First-principles data

Calculations on a free-standing (101) slab of tetragonal (P42/nmc) HfO2 with 5 cation layers (top and bottom surfaces each with 3 HCl added per 45 Å², Miller indices of the 3.6 × 3.6 × 5.2 Å cell) with one-shot HSE06 on r2SCAN+rVV10 orbitals and geometries (remark: not checked against measurements; the bare film is only metastable; it may have no barrier to the lower form; only metastable) yield an adsorption energy per HCl relative to the bare film (negative if favorable) of -1.103 eV.
Calculations on a free-standing (112) film of 8 cation layers cut from tetragonal (P42/nmc) ZrO2 (indexed on a 3.6 × 3.6 × 5.2 Å cell, with 3 × (O replaced by NH) on each face per 37 Å² cell) with r2SCAN+rVV10 (remark: not checked against measurements; the bare film is only metastable) yield a formation energy per NH replacing one O of the pristine slab, using NH3 and producing H2O (negative if favorable) of 0.893 eV.
Calculations on a free-standing (011) film of 12 cation layers cut from polar orthorhombic (Pca21) Hf0.5Zr0.5O2 (polar axis c, Hf and Zr in alternate planes, with 1 × (OH⁻ added on the positive face and H⁺ added on the negative face) per 37 Å² cell) with one-shot HSE06 on r2SCAN+rVV10 orbitals and geometries (remark: not checked against measurements; the bare film is only metastable) yield a H2O adsorption energy per pair of charges placed on the faces, relative to the clean slab (negative if exothermic) of -3.585 eV.